1. a bilayer of MoSSe (Se-Mo-S from the bottom) on MoSSe (S-Mo-Se from the bottom) in AbA BcB stacking, under a vertical pressure of 1 GPa, sites lettered from the bottom, anions in capitals: rev-vdW-DF2 (remark: not checked against measurements; sensitive to the choice of valence shells) interlayer spacing d (between the facing atomic planes) 3.093 Å
2. bilayer of α-In2Se3-type In2Te3 (fourfold side down) in AbBcA CaAbC stacking, stacking written from the bottom layer up, anion sites capitalized: optB86b-vdW (remark: not checked against measurements; rough, as the gap is nearly or fully closed; a layer's own planes slip at some shifts, so it may keep its form only by symmetry; sensitive to the choice of valence shells) interlayer spacing d (between the facing atomic planes) 3.212 Å